Simulation summary

r2SCAN + spin-orbit coupling predicts that electrons in BaBiVO5 (P-1) has a highest power factor normalised by the relaxation time at room temperature of 10 ×10¹⁰ W/(m K² s), a highest power factor normalised by the relaxation time at 600 K of 14 ×10¹⁰ W/(m K² s) and a highest power factor normalised by the relaxation time at 900 K of 14 ×10¹⁰ W/(m K² s).
r2SCAN+U gives monoclinic FeNbO4 (P2/c) (T = 300 K) a lattice thermal conductivity along the a axis within a single 100 nm grain of 5.9 W/(m·K), a lattice thermal conductivity along the b axis within a single 100 nm grain of 3.9 W/(m·K) and a phonon thermal conductivity in the c direction inside one 100 nm grain of 7.0 W/(m·K).
DFT-r2SCAN gives BaSc2Si3O10 (P21/m) a pressure shift rate of the highest-frequency vibrational mode of 3.5 cm-1/GPa, a mode Grüneisen parameter γ of the highest optical phonon of 0.37, a minimum mode Grüneisen parameter γ_min (ω ≥ 50 cm-1) of -1.4 and an elastic bulk modulus of 115 GPa.
r2SCAN + spin-orbit coupling predicts that holes in the valence band of Rb2Pd(NO2)2Cl2 (Cmce) has a Seebeck coefficient S at T = 600 K and doping concentration 1e+18 cm⁻³ of 755 μV/K, a Seebeck coefficient S at T = 600 K and doping concentration 1e+19 cm⁻³ of 556 μV/K, a Seebeck coefficient S at T = 600 K and doping concentration 1e+20 cm⁻³ of 357 μV/K and a Seebeck coefficient S at T = 600 K and doping concentration 1e+21 cm⁻³ of 148 μV/K.
DFT-r2SCAN gives rock-salt MgS (Fm-3m) (at 600 K) a κ_lat of 7.1 W/(m·K), a lattice thermal conductivity without isotope scattering of 7.2 W/(m·K), a lattice thermal conductivity at a grain size of 100 nm of 5.4 W/(m·K), a phononic thermal diffusivity of 3.1 mm²/s, a volumetric specific heat at constant volume of 2.29 MJ/(m³ K) and a Cv-weighted anharmonic phonon linewidth as % of frequency of 3.8.
DFT-r2SCAN gives BaGa(BO3)F2 (P63/m) (at 300 K) a frequency at which the normalised accumulated lattice thermal conductivity for 100 nm crystallites reaches 50% of 64 cm^-1 and a frequency at which the normalised accumulated lattice thermal conductivity for 100 nm crystallites reaches 90% of 249 cm^-1.
r2SCAN + spin-orbit coupling gives negative charge carriers (e⁻) in AgTaTeO6 (P-31c) (remark: The undoped crystal's own electrons and holes change the coefficient by 10 μV/K or more up to 10¹⁸ per cm³ at 900 K, and the second set's often at heavier doping and lower temperature too. Those values hang on the gap, and on giving electrons and holes the same relaxation time. r2SCAN usually makes a gap too narrow. HSE06 gives these bands a gap of 2.26 eV) a Seebeck coefficient S at T = 600 K and doping concentration 1e+18 cm⁻³ of -614 μV/K, a Seebeck coefficient S at T = 600 K and doping concentration 1e+19 cm⁻³ of -416 μV/K, a Seebeck coefficient S at T = 600 K and doping concentration 1e+20 cm⁻³ of -221 μV/K and a Seebeck coefficient S at T = 600 K and doping concentration 1e+21 cm⁻³ of -52 μV/K.
HSE06 + spin-orbit coupling predicts that holes in In3GaO6 (Ia-3) has a Seebeck coefficient S at T = 900 K and doping concentration 1e+18 cm⁻³ of 866 μV/K, a Seebeck coefficient S at T = 900 K and doping concentration 1e+19 cm⁻³ of 668 μV/K, a Seebeck coefficient S at T = 900 K and doping concentration 1e+20 cm⁻³ of 470 μV/K and a Seebeck coefficient S at T = 900 K and doping concentration 1e+21 cm⁻³ of 271 μV/K.
DFT-r2SCAN gives AgCuAl2S4 (I-42m) an rms displacement of Ag along c at 298 K of 0.140 angstrom, an rms displacement of Ag perpendicular to c at 298 K of 0.150 angstrom, an rms displacement of Cu along c at 298 K of 0.113 angstrom, an rms displacement of Cu perpendicular to c at 298 K of 0.140 angstrom, an rms displacement of Al along c at 298 K of 0.098 angstrom and an rms displacement of Al perpendicular to c at 298 K of 0.092 angstrom.
HSE06 + spin-orbit coupling gives negative charge carriers (e⁻) in suredaite (PbSnS3) a highest power factor normalised by the relaxation time at room temperature of 19 ×10¹⁰ W/(m K² s), a highest power factor normalised by the relaxation time at 600 K of 42 ×10¹⁰ W/(m K² s) and a highest power factor normalised by the relaxation time at 900 K of 57 ×10¹⁰ W/(m K² s).
r2SCAN + spin-orbit coupling gives negative charge carriers (e⁻) in MgCdO2 (R-3m) a highest power factor normalised by the relaxation time at room temperature of 2.1 ×10¹⁰ W/(m K² s), a highest power factor normalised by the relaxation time at 600 K of 5.7 ×10¹⁰ W/(m K² s) and a highest power factor normalised by the relaxation time at 900 K of 10 ×10¹⁰ W/(m K² s).
r2SCAN+U predicts that TiV3O8 (Cc) has a hull distance of 23 meV per atom and a crystallographic density Dx of 3.92 g/cm3.
DFT-r2SCAN gives CsBrF6 (R-3) a vibrational Helmholtz energy A_vib at 50 K of 39 meV per atom, a vibrational Helmholtz energy A_vib at 100 K of 34 meV per atom, a vibrational Helmholtz energy A_vib at 200 K of 12 meV per atom, a vibrational Helmholtz energy A_vib at 298 K of -19 meV per atom, a vibrational Helmholtz energy A_vib at 600 K of -156 meV per atom and a vibrational Helmholtz energy A_vib at 1000 K of -395 meV per atom.
r2SCAN+rVV10 predicts that antiperovskite Sr3SbN (Pm-3m) has a root-mean-square displacement of Sr along one axis at 0 K of 0.046 angstrom, a root-mean-square displacement of Sb along one axis at 0 K of 0.041 angstrom and a root-mean-square displacement of N along one axis at 0 K of 0.062 angstrom.
r2SCAN+rVV10 gives MnSbSe4 (P2/m) (T = 300 K) a frequency at which the normalised accumulated lattice thermal conductivity for 100 nm crystallites reaches 50% of 63 cm^-1 and a frequency at which the normalised accumulated lattice thermal conductivity for 100 nm crystallites reaches 90% of 110 cm^-1.
DFT-r2SCAN gives BaRu3O12 (R3c) (remark: has imaginary modes; without LO-TO splitting) an ω_max(Γ) of 967 cm^-1.
DFT-r2SCAN predicts that RbZr2(PO4)3 (R-3c) has an optical permittivity ε_opt of 2.89, a lattice contribution to the permittivity ε_latt of 6.74, a refr. index of 1.70, an optical anisotropy Δn of 0.031, a sub-bandgap reflectance of 0.067 and an αel of 24.7 Å³ per formula unit.
DFT-r2SCAN predicts that Ag2SO3 (P21/c) has a frequency of the strongest IR mode of 963 cm^-1, an intensity of the strongest IR band of 872 km/mol, a total infrared absorption intensity of 2621 km/mol and an ωLO,max of 1031 cm^-1.
HSE06 + spin-orbit coupling gives electrons in Pt2NiGe (Fmmm) a Seebeck coefficient S at T = 900 K and doping concentration 1e+18 cm⁻³ of 22 μV/K, a Seebeck coefficient S at T = 900 K and doping concentration 1e+19 cm⁻³ of 21 μV/K, a Seebeck coefficient S at T = 900 K and doping concentration 1e+20 cm⁻³ of 17 μV/K and a Seebeck coefficient S at T = 900 K and doping concentration 1e+21 cm⁻³ of -29 μV/K.
DFT-r2SCAN gives orthorhombic ZnGeN2 (remark: signs depend on the cell's orientation) a piezoelectric strain constant d15 of -3.6 pC/N, a piezoelectric strain constant d24 of -2.9 pC/N, a piezoelectric strain constant d31 of -1.3 pC/N, a piezoelectric strain constant d32 of -1.5 pC/N and a piezoelectric strain constant d33 of 2.4 pC/N.
DFT-PBEsol gives GdNiAl4 (Cmcm) an electrical resistivity along the a axis at room temperature of 14 micro-ohm cm, a ρ (I ∥ b) at room temperature of 46 micro-ohm cm and a c-axis resistivity at room temperature of 21 micro-ohm cm.
r2SCAN+U and HSE06 predicts that La3Mo2O10 (P1) (remark: signs depend on the cell's orientation) has a piezoelectric matrix element e21 (stress-charge form) of 0.28 C/m2, a piezoelectric matrix element e22 (stress-charge form) of 0.76 C/m2, a piezoelectric matrix element e23 (stress-charge form) of 0.20 C/m2, a piezoelectric matrix element e24 (stress-charge form) of -0.02 C/m2, a piezoelectric matrix element e25 (stress-charge form) of 0.01 C/m2 and a piezoelectric matrix element e26 (stress-charge form) of 0.46 C/m2.
PBEsol + spin-orbit coupling predicts that CaAu (Cmcm) has a highest phonon energy ħω_max of 24 meV.
r2SCAN+rVV10 gives YAuTe2 (Cm) (remark: without LO-TO splitting) an ω_max(Γ) of 187 cm^-1.
DFT-r2SCAN gives SrCaF4 (P4/mmm) (at 300 K) a lattice thermal conductivity along the a axis within a single 100 nm grain of 4.7 W/(m·K), a lattice thermal conductivity along the b axis within a single 100 nm grain of 4.7 W/(m·K) and a phonon thermal conductivity in the c direction inside one 100 nm grain of 3.6 W/(m·K).
DFT-r2SCAN predicts that monoclinic PrSc3(BO3)4 has a u_rms(B) along a at 298 K of 0.077 angstrom, a root mean square displacement (RMSD) of B along the crystallographic b axis at 298 K of 0.070 angstrom, an rms displacement of B along c at 298 K of 0.080 angstrom, a u_rms(O) along a at 298 K of 0.097 angstrom, a root mean square displacement (RMSD) of O along the crystallographic b axis at 298 K of 0.089 angstrom and an rms displacement of O along c at 298 K of 0.100 angstrom.
DFT-r2SCAN predicts that okayamalite (Ca2SiB2O7) has a percentage lattice strain Δa/a at 1% volume dilatation of 0.29 and a percent c-axis strain at 1% volumetric strain of 0.42.
DFT-r2SCAN gives Y2ZnS4 (Pnma) a u_rms(S) along a at 298 K of 0.099 angstrom, a root mean square displacement (RMSD) of S along the crystallographic b axis at 298 K of 0.099 angstrom and an rms displacement of S along c at 298 K of 0.096 angstrom.
r2SCAN+rVV10 predicts that Sr3Ca5Te8 (R-3m) (T = 600 K) has a κL along a of 2.7 W/(m·K), a lattice thermal conductivity along the b axis of 2.7 W/(m·K) and a lattice part of the thermal conductivity along c of 3.1 W/(m·K).
HSE06 + spin-orbit coupling predicts that holes in the valence band of Ga7BN8 (Cm) has a highest power factor normalised by the relaxation time at room temperature of 12 ×10¹⁰ W/(m K² s), a highest power factor normalised by the relaxation time at 600 K of 38 ×10¹⁰ W/(m K² s) and a highest power factor normalised by the relaxation time at 900 K of 64 ×10¹⁰ W/(m K² s).
DFT-r2SCAN predicts that NdOCl (P4/nmm) (T = 300 K) has a median heat-carrier speed in the least thermally conductive direction of 1.7 km/s and a median lifetime of phonons carrying heat along the worst-conducting direction of 9.6 ps.
DFT-r2SCAN gives Ca4CeN4 (C2/m) a root-mean-square displacement of Ca along one axis at 0 K of 0.047 angstrom, a root-mean-square displacement of Ce along one axis at 0 K of 0.032 angstrom and a root-mean-square displacement of N along one axis at 0 K of 0.064 angstrom.